Simulation summary

ScAlN2 in Cm, (010) surface, 10.2 Å film by PBEsol => E_vac − E_VBM 3.99 eV